With HSE06, we obtain for Rb2CaV3F12 (R-3m) a maximum magnitude of the atomic-sphere moment μ(V) of 1.78 μB.